Calculated properties

DFT-r2SCAN gives an In atom (neighbours O at 2.03, 2.12, 2.14 and 2.21 Å; nearest metal Zn at 3.01 Å; 1.99 Å from the defect) with the most spin in its sphere at an O vacancy (charge +1; the missing O was bonded to 1 In and 3 Zn; nearest metals Zn at 2.0 Å, In at 2.0 Å, Zn at 2.3 Å, Zn at 2.4 Å and Zn at 3.6 Å) in amorphous In-Zn mixed oxide with a molar In-to-Zn ratio of 1:5 (remark: a learned potential made the glass; this form is never the stable one in HSE06) an integrated s spin density within the atom's PAW sphere of 0.034 electrons, an atomic p spin population (PAW sphere) of 0.041 electrons and a d contribution to the atomic spin moment inside the PAW sphere of 0.009 electrons.

HISS + transition-state theory with r2SCAN prefactors gives amorphous In2O3 containing one interstitial H2 molecule (void-adjacent site average) (remark: a learned potential made the glass; not checked against measurements) a log₁₀(k/s⁻¹) of the lowest-barrier H2 migration hop at 100 °C, q = 0 of 1.1, a log₁₀(k/s⁻¹) of the lowest-barrier H2 migration hop at 250 °C, q = 0 of 4.4 and a log₁₀(k/s⁻¹) of the lowest-barrier H2 migration hop at 400 °C, q = 0 of 6.2.